Computed values

formula	space group	case	functional	remark	result
4H-SiC	P63mc	vacancy of C, 4H polytype, charge +1, spin 1/2, on the quasi-cubic site of C, about Cs symmetry, nucleus: Si with 3 C at 1.85 to 1.90 Å, with the most spin	HSE06	the isotropic part lacks core polarization	principal ²⁹Si hyperfine value (smallest in size) -128 MHz; principal ²⁹Si hyperfine value (middle in size) -130 MHz; principal ²⁹Si hyperfine value (largest in size) -193 MHz
bare W(110)	-	Mo(CO)6 adsorbed on a full inhibitor layer of butylphosphonic acid (bound by BuPO3H2 → PC4H10O3* + ½ H2; 5.4 per nm²), less one molecule per cell,, 1.48 nm² cell, gas at 10 Pa	transition-state theory on r²SCAN+rVV10	not checked against measurements; the reference layer relaxed to a lower form; with estimated vibrations	log10 of the equilibrium fractional coverage by the intact molecule, ignoring reactions (250 °C) -8.2
reaction CoCp(CO)* → Co(Cp)* + CO* on Co/Si-terminated CoSi2(110)	-	-	optB88-vdW//rev-vdW-DF2	the same calculation in rev-vdW-DF2 missed its lab check	activation barrier from the adsorbed reactant 0.54 eV
ScAl₃	Pm-3m, cubic	migration of the iodine interstitial, at rest I takes a site of Al and pushes that atom out, under 1 bar each of HI and H2, as if the solution stayed dilute and no compound formed	r²SCAN+rVV10 + harmonic transition-state theory on rescaled r²SCAN geometries and vibrations	not checked against measurements; the small cell strains the interstitial, raising its energy; the small cell strains the saddle, raising its energy	log10 of the permeability in atoms/(m s) (100 °C) -75.1; log10 of the permeability in atoms/(m s) (400 °C) -34.0; log10 of the permeability in atoms/(m s) (800 °C) -14.9